{"formula": "the gas-phase dissociative ionization e⁻ + CHF2CF2CH2F → CHF2CF2CHF⁺ + H + 2 e⁻", "case": "parent molecule: 1,1,2,2,3-pentafluoropropane", "xc": "B2GP-PLYP-D3(BJ)//ωB97X-D3(BJ)", "remark": "this method's mean absolute error is over its lab check's limit", "thermodynamic threshold energy at 0 K [eV]": 13.47}
{"formula": "gas-phase CO⁺ formation via e⁻ + Pt(C2H4)(CO)3 → Pt(C2H4)(CO)2 + CO⁺ + 2e⁻", "xc": "B2GP-PLYP-D3(BJ)//ωB97X-D3(BJ)", "remark": "not checked against measurements", "thermodynamic threshold energy at 0 K [eV]": 14.32}
{"formula": "gas-phase dissociative ionization e⁻ + SiMe3(OiPr) → SiMe2(OiPr) + CH3⁺ + 2 e⁻", "xc": "r2SCAN-D4//ωB97X-D3(BJ)", "remark": "not checked against measurements", "thermodynamic threshold energy at 0 K [eV]": 13.80}
{"formula": "SiH3O⁻ + SiF2 fragmentation channel in DEA to gaseous SiF2(OSiH3)", "xc": "ωB97M-V//ωB97X-D3(BJ)", "remark": "not checked against measurements", "thermodynamic threshold energy at 0 K [eV]": 0.23}
{"formula": "the gas-phase dissociative electron attachment e⁻ + MoMe(CO)3 → Mo(CO)3⁻ + CH3", "xc": "B2GP-PLYP-D3(BJ)//ωB97X-D3(BJ)", "remark": "not checked against measurements", "thermodynamic threshold energy at 0 K [eV]": 0.20}
{"formula": "the gas-phase ion-pair formation e⁻ + Hf(NMe2)2(OMe) → Hf(NMe2)2⁺ + OCH3⁻ + e⁻", "xc": "r2SCAN-D4//ωB97X-D3(BJ)", "remark": "not checked against measurements", "thermodynamic threshold energy at 0 K [eV]": 9.20}
{"formula": "dissociative attachment process e + MoOBr → Br + MoO⁻ in the gas phase", "xc": "PBE0-D3(BJ)//ωB97X-D3(BJ)", "remark": "not checked against measurements; a ground state's spin is unsure", "thermodynamic threshold energy at 0 K [eV]": 3.14}
{"formula": "gas-phase ionizing electron–MoH4 collision yielding H + MoH3⁺ + 2e with the ion in a rearranged structure", "xc": "CCSD(T)//ωB97X-D3(BJ)", "remark": "not checked against measurements", "thermodynamic threshold energy at 0 K [eV]": 9.93}
{"formula": "gas-phase DEA reaction InCl(NH3) + e⁻ → In(NH3) + Cl⁻", "xc": "r2SCAN-D4//ωB97X-D3(BJ)", "remark": "not checked against measurements", "thermodynamic threshold energy at 0 K [eV]": 1.01}
{"formula": "the gas-phase ion-pair formation e⁻ + Ga(MeCp)Me → GaMe⁺ + MeCp⁻ + e⁻", "xc": "B2GP-PLYP-D3(BJ)//ωB97X-D3(BJ)", "remark": "not checked against measurements", "thermodynamic threshold energy at 0 K [eV]": 7.38}
{"formula": "the gas-phase ion-pair formation e⁻ + TaF2(NH2) → TaF2⁺ + NH2⁻ + e⁻", "xc": "ωB97M-V//ωB97X-D3(BJ)", "remark": "not checked against measurements", "thermodynamic threshold energy at 0 K [eV]": 11.96}
{"formula": "gas-phase DEA reaction BH2(CO) + e⁻ → BH(CO) + H⁻", "xc": "CCSD(T)//ωB97X-D3(BJ)", "remark": "not checked against measurements", "thermodynamic threshold energy at 0 K [eV]": 3.17}
{"formula": "reaction ZrClI(g) + e⁻ → ZrI⁺(g) + Cl⁻(g) + e⁻", "xc": "ωB97M-V//ωB97X-D3(BJ)", "remark": "not checked against measurements", "thermodynamic threshold energy at 0 K [eV]": 8.20}
{"formula": "gas-phase dissociative ionization e⁻ + InMe2(CH2SiMe3) → InMe2⁺ + CH2SiMe3 + 2 e⁻", "xc": "ωB97M-V//ωB97X-D3(BJ)", "remark": "not checked against measurements", "thermodynamic threshold energy at 0 K [eV]": 8.63}
{"formula": "dissociative (e,2e) reaction of gas-phase SiCl3(O2CH) leading to neutral SiCl2(O2CH) and the Cl⁺ ion", "xc": "ωB97M-V//ωB97X-D3(BJ)", "remark": "not checked against measurements", "thermodynamic threshold energy at 0 K [eV]": 17.82}
{"formula": "I⁻ formation from gas-phase AuI by electron attachment with loss of atomic Au", "xc": "B2GP-PLYP-D3(BJ)//ωB97X-D3(BJ)", "remark": "not checked against measurements", "thermodynamic threshold energy at 0 K [eV]": -0.60}
{"formula": "Cl-atom loss on electron ionization of gaseous MnCl(CO) (products: Mn(CO)⁺ + Cl + 2 e⁻)", "xc": "B2GP-PLYP-D3(BJ)//ωB97X-D3(BJ)", "remark": "not checked against measurements; spin-contaminated", "thermodynamic threshold energy at 0 K [eV]": 10.53}
{"formula": "gas-phase dissociative electron attachment e⁻ + SiPhF3 → SiPhF2⁻ + F", "xc": "PBE0-D3(BJ)//ωB97X-D3(BJ)", "remark": "not checked against measurements", "thermodynamic threshold energy at 0 K [eV]": 4.99}
{"formula": "dissociative attachment process e + WOCl2 → Cl + WOCl⁻ in the gas phase", "xc": "PBE0-D3(BJ)//ωB97X-D3(BJ)", "remark": "not checked against measurements; a ground state's spin is unsure", "thermodynamic threshold energy at 0 K [eV]": 2.99}
{"formula": "gas-phase dissociative ionization e⁻ + InMe(NMe3) → In(NMe3) + CH3⁺ + 2 e⁻", "xc": "r2SCAN-D4//ωB97X-D3(BJ)", "remark": "not checked against measurements", "thermodynamic threshold energy at 0 K [eV]": 12.24}
{"formula": "Cl-atom loss on electron ionization of gaseous InFCl2 (products: InFCl⁺ + Cl + 2 e⁻)", "xc": "PBE0-D3(BJ)//ωB97X-D3(BJ)", "remark": "not checked against measurements", "thermodynamic threshold energy at 0 K [eV]": 12.10}
{"formula": "the gas-phase dissociative ionization e⁻ + RuO2Cl2 → RuOCl2⁺ + O + 2 e⁻", "xc": "r2SCAN-D4//ωB97X-D3(BJ)", "remark": "not checked against measurements", "thermodynamic threshold energy at 0 K [eV]": 13.70}
{"formula": "gas-phase ion-pair formation e⁻ + AlH2(NHtBu) → AlH(NHtBu)⁺ + H⁻ + e⁻", "xc": "PBE0-D3(BJ)//ωB97X-D3(BJ)", "remark": "not checked against measurements", "thermodynamic threshold energy at 0 K [eV]": 9.06}
{"formula": "gas-phase dissociative electron attachment e⁻ + Cu(acac)(C2H4) → Cu(C2H4)⁻ (as loosely held pieces) + acac", "case": "acac: acetylacetonato", "xc": "PBE0-D3(BJ)//ωB97X-D3(BJ)", "remark": "not checked against measurements", "thermodynamic threshold energy at 0 K [eV]": 3.68}
{"formula": "the gas-phase dissociative ionization e⁻ + GeH(OMe) → Ge(OMe)⁺ + H + 2 e⁻", "xc": "PBE0-D3(BJ)//ωB97X-D3(BJ)", "remark": "not checked against measurements", "thermodynamic threshold energy at 0 K [eV]": 9.33}
{"formula": "gas-phase ion-pair formation e⁻ + Ru(acac)2(CO)2 → Ru(acac)2(CO)⁻ + CO⁺ + e⁻", "case": "acac: acetylacetonato", "xc": "ωB97M-V//ωB97X-D3(BJ)", "remark": "not checked against measurements", "thermodynamic threshold energy at 0 K [eV]": 14.74}
{"formula": "gas-phase dissociative ionization e⁻ + TiCp2 → TiCp⁺ + Cp + 2 e⁻", "xc": "ωB97M-V//ωB97X-D3(BJ)", "remark": "not checked against measurements", "thermodynamic threshold energy at 0 K [eV]": 10.28}
{"formula": "O2CH⁻ + Pt(O2CH) fragmentation channel in DEA to gaseous Pt(O2CH)2", "xc": "ωB97M-V//ωB97X-D3(BJ)", "remark": "not checked against measurements", "thermodynamic threshold energy at 0 K [eV]": 1.15}
{"formula": "the gas-phase ion-pair formation e⁻ + Mo(C2H4)(CO)2 → Mo(C2H4)(CO)⁻ + CO⁺ + e⁻", "xc": "B2GP-PLYP-D3(BJ)//ωB97X-D3(BJ)", "remark": "not checked against measurements; a ground state's spin is unsure", "thermodynamic threshold energy at 0 K [eV]": 15.48}
{"formula": "the gas-phase dissociative electron attachment e⁻ + InFBr2 → InFBr + Br⁻", "xc": "PBE0-D3(BJ)//ωB97X-D3(BJ)", "remark": "not checked against measurements", "thermodynamic threshold energy at 0 K [eV]": -0.17}
{"formula": "F-atom loss on electron ionization of gaseous PtOF2 (products: PtOF⁺ + F + 2 e⁻)", "xc": "r2SCAN-D4//ωB97X-D3(BJ)", "remark": "not checked against measurements", "thermodynamic threshold energy at 0 K [eV]": 13.75}
{"formula": "gas-phase dissociative ionization e⁻ + GeMe3(NH2) → GeMe3 + NH2⁺ + 2 e⁻", "xc": "B2GP-PLYP-D3(BJ)//ωB97X-D3(BJ)", "remark": "not checked against measurements", "thermodynamic threshold energy at 0 K [eV]": 14.86}